Calculated properties

DD-PBE0 on HSE06 geometries gives a nearest-neighbor Sc_Zr–Ta_Zr pair in monoclinic zirconia (space group P21/c, No. 14) (charge -1, spin 1/2, about C1 symmetry, nucleus: Sc with 7 O at 2.07 to 2.36 Å, part of the defect, 3.27 Å from the atom with the most spin) (remark: transition-metal guests' couplings missed their lab check) an a_iso(⁴⁵Sc) of 4.38 MHz and an anisotropic hyperfine constant b of ⁴⁵Sc (A∥ = a + 2b) of 0.59 MHz. r2SCAN with half a core hole gives an O atom (neighbours Ga at 1.86 Å (which has 5 O), Zn at 1.96 Å (5 O), Zn at 1.97 Å (4 O), Ga at 2.14 Å (5 O)) in Ga-Zn-O in the amorphous phase (Ga:Zn at. ratio 5:1) (quenched, defect-free, sample ID 1, 1 eV broadening applied, energy calibrant: measured ZnO peak) (remark: not checked against measurements; a learned potential made the glass) a peak absorption cross section at the oxygen K edge (1st peak out of 4) of 1.16 Mb, an O K-edge absorption cross section at the 2nd of 4 peaks of 0.97 Mb, an O K-edge absorption cross section at the 3rd of 4 peaks of 0.92 Mb and a maximum cross-section of the 4th of 4 peaks in the O K-edge absorption spectrum of 0.88 Mb. RPBE//rev-vdW-DF2 predicts that the bond scission step AlI3* → AlI2* + I* on the Al/Ir-terminated (110) facet of IrAl at an initial coverage of 9.8 F* per nm² (A = 1.02 nm²) (remark: the layer has a lower arrangement that the search missed; the barrier may be too high, as the path starts above the reactants' lowest state; the saddle has no imaginary mode on a rigid slab; the surface itself rearranges; the layer rearranges into a higher form than its reference, and a lower one may exist; the search may have missed a lower arrangement of the layer; may include a further rebuilding of the surface) has a transition-state energy relative to the gas-phase reactant of -1.32 eV. r2SCAN+rVV10 gives the band of the rock of CH3 bonded to C (the lower in wavenumber of 2 such; 2 modes per cell) at the reacting site after the step O-H* + Hf(MeCp)2Me(OMe) → O-Hf(MeCp)2Me* + MeOH on α-cristobalite SiO2(101) with a single-silanol density of 4.9 nm⁻² (simulation cell of 1.6 nm²) (remark: the product may have lower forms) a relative contribution of the named vibration to the band of 67 %.